Simulation summary

Cs2SnHgBr6 (R-3), +2.4% (0001) biaxial strain / GGA-PBEsol / energy relative to the unstrained structure 3.845 meV/atom / average in-plane normal stress (+ tensile, − compressive) 0.722 GPa
TaAs (I41md), +4.5% shear strain between [001] and [110] / LDA / energy relative to the unstrained structure 9.765 meV/atom / σ_shear 4.324 GPa
CaMn2Sb2 (P2_1/m) / MS0 / magnetization M 1.1 Bohr magnetons per atom
Sr4PbSe5 (I4/m) / r²SCAN / minimum optical phonon frequency ω_min at the Γ point (imaginary modes negative) 18.21 cm^-1 / mean electronic dielectric constant ε_∞ 5.946 / direction-averaged n(0) 2.438 / linear birefringence (e-ray index minus o-ray index) 0.207
Ta3Ru4Al (Cmmm) / r²SCAN / lattice constant a 6.121 Å / unit-cell parameter b 12.67 Å / unit-cell parameter c 3.108 Å / calculated density 13.42 g/cm3 / mean nearest-neighbour distance 2.669 Å
Mg2Cd2BeTe5 (R3m) / PET-OMAD-S (machine-learned potential) / incompressibility 40 GPa
BiSbOS2 (P4/nmm), +3% biaxial strain in the (001) plane / rSCAN / calculated E_gap 0.4 eV
antiperovskite manganese copper nitride / BEEF-vdW (remark: not the ground state) / ΔH_f -0.1 eV per atom